According to PBEsol, MnNiAs [P4/nmm] has a phonon-limited current spin polarization P, maximized over direction of 0.00 %, an unsigned mean current spin polarisation with phonon scattering alone of 0.00 % and an e-ph-limited resistivity at 300 K, minimised over current direction of 41.49 μΩ cm. According to PBEsol, MnRhBi3 [Cmmm] has a phonon-limited current spin polarization P, maximized over direction of 0.00 %, an unsigned mean current spin polarisation with phonon scattering alone of 0.00 % and an e-ph-limited resistivity at 300 K, minimised over current direction of 71.58 μΩ cm.